First-principles data

H interstitial in amorphous In-Ga-Zn-O (In:Ga:Zn = 2:1:3) (mean over sites) was studied in HSE06 (remark: a learned potential made the glass; not checked against measurements; some of its traps are shallow in r2SCAN, and may ionise in a larger cell), where its total energy of the O–H configuration with two electrons trapped nearby minus that of the hydride, both at charge -1 equals -0.51 eV. Within HISS, interstitial H in amorphous Ga-Zn oxide (Ga:Zn = 5:1) (mean over sites) (remark: a learned potential made the glass; not checked against measurements; some of its traps are shallow in r2SCAN, and may ionise in a larger cell) is found to have a total energy of the O–H configuration with two electrons trapped nearby minus that of the hydride, both at charge -1 of 0.01 eV. interstitial H in amorphous In-Zn oxide (In:Zn = 1:1) (mean over sites) was studied in DD-PBE0 (remark: a learned potential made the glass; not checked against measurements; some of its traps are shallow in r2SCAN, and may ionise in a larger cell), where its total energy of the O–H configuration with two electrons trapped nearby minus that of the hydride, both at charge -1 equals -0.46 eV. Within r2SCAN, interstitial H in amorphous In-Ga-Zn oxide (In:Ga:Zn = 3:2:1) (mean over sites) (remark: a learned potential made the glass; not checked against measurements; some of its traps are shallow in r2SCAN, and may ionise in a larger cell) is found to have a total energy of the O–H configuration with two electrons trapped nearby minus that of the hydride, both at charge -1 of -0.41 eV. Within HSE06, interstitial H in amorphous In-Ga-Zn oxide (In:Ga:Zn = 1:2:1) (mean over sites) (remark: a learned potential made the glass; not checked against measurements; some of its traps are shallow in r2SCAN, and may ionise in a larger cell) is found to have a total energy of the O–H configuration with two electrons trapped nearby minus that of the hydride, both at charge -1 of -0.28 eV. H at an interstitial site in amorphous InGaZnO4 formed by cooling at 270 K/ps (mean over sites) was studied in HSE06 (relaxed in HSE06) (remark: a learned potential made the glass; not checked against measurements; some of its traps are shallow in r2SCAN, and may ionise in a larger cell), where its total energy of the O–H configuration with two electrons trapped nearby minus that of the hydride, both at charge -1 equals -0.50 eV. H interstitial in amorphous In-Ga-Zn-O (In:Ga:Zn = 3:1:2) (mean over sites) was studied in DD-PBE0 (remark: a learned potential made the glass; not checked against measurements; some of its traps are shallow in r2SCAN, and may ionise in a larger cell), where its total energy of the O–H configuration with two electrons trapped nearby minus that of the hydride, both at charge -1 equals -0.22 eV. H interstitial in amorphous In-Ga-Zn-O (In:Ga:Zn = 3:1:1) (mean over sites) was studied in DD-PBE0 (remark: a learned potential made the glass; not checked against measurements; some of its traps are shallow in r2SCAN, and may ionise in a larger cell), where its total energy of the O–H configuration with two electrons trapped nearby minus that of the hydride, both at charge -1 equals -0.40 eV. interstitial hydrogen in amorphous gallium zinc oxide (Ga:Zn = 1:1) (mean over sites) was studied in HISS (remark: a learned potential made the glass; not checked against measurements; some of its traps are shallow in r2SCAN, and may ionise in a larger cell), where its total energy of the O–H configuration with two electrons trapped nearby minus that of the hydride, both at charge -1 equals -0.06 eV.